First-principles data

- Fe4PtPd3 in P4/mmm, on the lattice of Fe4CoPd3: r2SCAN density of states within about 0.2 eV of the Fermi level 0.667 states/eV per atom, spin polarisation near the Fermi level -67.43 %, largest spin moment on one atom 3.250 μB
- CrSi in P2_12_12_1, #19: PBEsol+DMFT largest lasting moment of a d shell in the paramagnet 0.583 μB, largest instantaneous moment of a d shell 2.018 μB, mass enhancement of the quasiparticles 1.579
- Cu2CdSiO2Te2 in C2, #5: r2SCAN volume 19.4 Å³/atom
- Al6BAs7 in R3m, #160: HSE06 (remark: doubtful: it includes the strain energy of another functional's geometry) formation energy -0.46 eV/atom
- Ag2MgZrSeS3 in Pm, #6: PBEsol electron effective mass 0.50 m_e
- Li2MgSiS4 in I-4, #82, -2% biaxial strain in the (001) plane: B1WC calculated smallest direct gap 4.704 eV
- Tl2VSCl5 in I4mm, #107: PBEsol volume 24.0 Å³/atom
- MgCdCoAs2O8 in P1, #1, +1.6% biaxial strain in the (001) plane, other dimensions held: PBEsol largest spin moment on one atom 2.582 μB, energy relative to the unstrained cell 3.580 meV/atom, mean in-plane stress, positive in tension 3.112 GPa
- Ti7Sb in I4/mmm, #139: PBEsol volume 17.0 Å³/atom
- AuCu5Sn6 in C2/m: PBEsol lattice constant a 12.44 Å, lattice constant b 4.157 Å, lattice constant c 8.824 Å, density 8.927 g/cm³, mean distance to the nearest neighbour 2.587 Å, β of the conventional cell 90.24 °
- MnRh2WO8 in Cmmm, #65, -1.2% biaxial strain in the (100) plane: PET-OMat-S (machine-learned potential) volume 11.0 Å³/atom
- WTiCrC3 in P3m1: PET-OMat-S (machine-learned potential) volume 9.8 Å³/atom
- Pt2Pb5 in R-3m, #166, on the lattice of Pt2Sn5: HISS+SOC density of states within about 0.2 eV of the Fermi level 0.362 states/eV per atom
- Ti3AlN in Pm-3m, +1.2% uniaxial strain along [001]: r2SCAN (remark: doubtful) energy relative to the unstrained cell -0.845 meV/atom
- wurtzite CdTe in P63mc, +0.8% biaxial strain in the (10-10) plane: GLLB-SC hole mass (harmonic mean over directions) 0.242 m_e [experimental value: unstrained CdTe (F-43m): hole mass = 0.72 m_e]
- Hg2GePbP4 in I-4: SevenNet-0 (machine-learned potential) formation energy 0.15 eV/atom